DFT-r2SCAN gives NbVReMoB4 [Amm2] (under biaxial strain of +0.5% in the (100) plane) a unit-cell edge length a of 12.22 Å, a lattice constant b of 3.168 Å, a cell length c of 8.445 Å, a density of 9.535 g cm⁻³, a mean nearest-neighbor separation of 2.054 Å and a shortest Re nearest-neighbour distance of 2.279 Å. GAM gives ScInO3 [P2/m] a CBM effective mass of 0.54 mₑ. SCAN gives Ta3Ag2 [I4/mmm] (remark: doubtful: it includes the strain energy of another functional's geometry) a formation energy from the elements of 0.15 eV/atom. SevenNet-0+D3(BJ) (machine-learned potential) predicts that Cs2Ca2H2Cl3F [Cmcm] has a formation energy from the elements of -1.98 eV/atom. PET-MAD-S 1.6 (machine-learned potential) gives Ta2Ir5RuGe4 [I4/mmm] (+2.4% biaxial strain in the (001) plane) a volume per atom of 15.0 Å3/atom. AM05 predicts that NiSeTe [P213] has a calculated bandgap of 0.00 eV. EAM (force field) predicts that sigma-phase Ta2Al (-0.5% [100] uniaxial strain) has an E_strain of 0.197 meV per atom and an axial stress under uniaxial loading (tensile positive) of -0.693 GPa. DFT-PBEsol predicts that Cd3Mg5Se4Te4 [R3m] has a volume per atom of 30.2 Å3/atom. DFT-r2SCAN predicts that HfZrTi2Nb4Ge4 [Amm2] (-1% [100] uniaxial strain) has a unit-cell edge length a of 5.336 Å, a lattice constant b of 5.404 Å, a cell length c of 14.65 Å, a density of 8.077 g cm⁻³, a mean nearest-neighbor separation of 2.691 Å and a shortest Ge nearest-neighbour distance of 2.685 Å. DFT-PBEsol gives Fe5Co2Ni [I4/mmm] a volume per atom of 11.0 Å3/atom. DFT-PBEsol gives Pt3Se4 [C2/m] an average DOS within approximately ±0.2 eV of the Fermi level of 0.420 states/eV per atom, a Voigt–Reuss–Hill shear modulus of 21.83 GPa, a polycrystalline Young's modulus (Hill) of 60.83 GPa, a Hill-averaged Poisson ratio of 0.394, a polycrystalline longitudinal sound velocity of 3.370 km/s and a transverse acoustic velocity vT in polycrystalline form of 1.413 km/s. DFT-HSE06 predicts that RbAgC2 [P42/mmc] has a calculated direct band gap of 3.801 eV and a median optical transition energy of 7.949 eV. DFT-HSE06 gives Cr3Al4In4 [Cm] (remark: not the ground state) a net spin moment of 0.97 μ_B/atom. PET-OMat-S (machine-learned potential) predicts that Cu2Ni2Al5Si3 [Fmm2] has a Voigt–Reuss–Hill shear modulus of 50.31 GPa, a polycrystalline Young's modulus (Hill) of 131.4 GPa, a Hill-averaged Poisson ratio of 0.305, a polycrystalline longitudinal sound velocity of 6.423 km/s, a transverse acoustic velocity vT in polycrystalline form of 3.399 km/s and a Debye temperature derived from elastic moduli of 461.4 K. PET-OMat-S (machine-learned potential) predicts that W2InC [P63/mmc] has a formation energy from the elements of 0.18 eV/atom. SG4 predicts that C9H5N [P-1] (P = 0.5 GPa) has a calculated bandgap of 2.83 eV. DFT-PBEsol predicts that KSrAs [P4/nmm] (in the unit cell of KSrSb) has a hole eff. mass (directional harmonic avg.) of 1.038 mₑ and a median optical transition energy of 2.857 eV. DFT-PBEsol gives Pb7SnSe8 [Fm-3m] (under biaxial strain of -0.5% in the (001) plane) a volume per atom of 27.8 Å3/atom. DFT-PBEsol gives Rh3Zn [Imm2] (under biaxial strain of -1.5% in the (100) plane) a volume per atom of 13.2 Å3/atom. PET-OMat-S (machine-learned potential) gives TiPdNiAl [P-6m2] (+2% biaxial strain in the (10-10) plane) a volume per atom of 15.1 Å3/atom. PET-OMAD-S+D3(BJ) (machine-learned potential) gives KNbO3 [P4mm] (-2% biaxial strain in the (110) plane) (remark: doubtful) an E_strain of 8.655 meV per atom and an average in-plane stress (σxx + σyy)/2 (tensile > 0) of -5.609 GPa. DFT-r2SCAN gives CsCl-type PdAl (+1% [111] uniaxial strain) a calculated bandgap of 0.00 eV. MACE-MPA-0 (machine-learned potential) gives HfZrRuCo [F-43m] a formation energy from the elements of -0.50 eV/atom. PET-MAD-S 1.6+D3(BJ) (machine-learned potential) predicts that Cd6S2SeTe3 [P3m1] (under biaxial strain of -1.6% in the (10-10) plane) has a volume per atom of 29.7 Å3/atom. DFT-HSE06 gives CoCu6Al7 [P2/m] (ε_biax = +1.5% in the (001) plane, all other strains zero) a calculated bandgap of 0.00 eV. DFT-PBEsol predicts that GeTe2 [I-42d] has a density of 5.696 g cm⁻³, a mean nearest-neighbor separation of 2.612 Å, a unit-cell edge length a of 5.849 Å, a cell length c of 11.17 Å and an average Te-site bond length (2 nearest neighbors) of 2.612 Å. DFT-HSE06 gives Sr3N2 [P-3m1] a calculated bandgap of 0.00 eV. DFT-PBEsol gives MnMoO4 [P4/nbm] (remark: not the ground state; doubtful: the gap is so narrow that the bands may be inverted) a CBM effective mass of 0.60 mₑ. PET-MAD-S 1.6 (machine-learned potential) gives Tl2Cu2ZrSe4 [C2/m] (under biaxial strain of +1% in the (001) plane) a volume per atom of 23.9 Å3/atom. GFN1-xTB (tight binding) gives VTi5C6 [C2/m] (+1.5% biaxial strain in the (100) plane, other dimensions held) an E_strain of 8.165 meV per atom and an average in-plane stress (σxx + σyy)/2 (tensile > 0) of 8.632 GPa. DFT-PBEsol gives La6MoO12 [R-3] (remark: doubtful) a hole eff. mass (directional harmonic avg.) of 2.776 mₑ. DFT-r2SCAN predicts that Ag3GeTe4 [Pmn21] has a volume per atom of 31.0 Å3/atom.